Calculated properties

Task: estimate the r²SCAN result for orthorhombic Rh2Sb [Pnma].
Answer: computed bandgap 0.0 eV